Computed values

thermal ALD of MoSi2 on Si-terminated hexagonal MoSi2(10-11) from Mo((CH3)3CN)2(N(CH3)2)2, then Si2H6, doses: 10 Pa for 2 s then 100 Pa for 10 s, with 5 s purges
functional: a mean-field microkinetic model on r2SCAN+rVV10//rev-vdW-DF2 (worse than guessing on published processes)
remark: this model missed its lab check; growth from the precursor alone may be false; the model has no sink for the precursor's carbon, so any that stays limits growth; saturation is unsure, as dense layers rebuild the surface; no growth of MoSi2, with solid Si3N4 favoured; that may be false, as this functional puts deposition too far uphill; a gap in growth may be false, as a full layer can jam in the model
net growth per cycle of molybdenum at a deposition temperature of 200 °C: 0.0055 atoms/nm²
net growth per cycle of silicon at a deposition temperature of 200 °C: 0.011 atoms/nm²